Calculated properties

compound & system & theory & remark & Bader charge on the attacked Hf atom [e] & atoms-in-molecules (AIM) net charge of the leaving oxygen [e] & QTAIM charge of the molecule's O atom [e] & q$_{Bader}$(transferred H) [e] \\
\hline
HfSiO$_{4}$ in the amorphous state & reaction Hf-O + H2O → Hf-OH + H-O of one molecule with one Hf-O bond, at one 2.24 Å bond picked as typical, with the attacked Hf bonded to 6 O, and the leaving O to 1 Si and 2 Hf at angles of 104° and 127° to the bond, in the product & r²SCAN+rVV10 & a learned potential made the glass; other bonds change too; the attacked bond doesn't fully break & 2.66 & -1.48 & -1.31 & 0.69 \\